* Sc2GeTe (R3m): PET-OMat-S (machine-learned potential) (remark: without LO-TO splitting) highest zone-center phonon frequency 241 cm⁻¹